Computed values

formula  symmetry  system  theory  ΔE_f [eV]
ordered SrSe0.75S0.25  #221  neutral S-site vacancy (V_S), 32-atom cell, from the pure elements  PBE  4.64